1. magnesium orthogermanate (space group Fd-3m, #227), Be atom occupying a Mg lattice site (BeMg), 1 in every 8 substituted: DFT-r2SCAN a 8.224 Å, relative variation of the volume per atom -0.887 %
2. Sr2NiCu3Si2 (space group P3m1), (11-20) surface, 4.1 Å film: DFT-r2SCAN calculated band gap 0.0 eV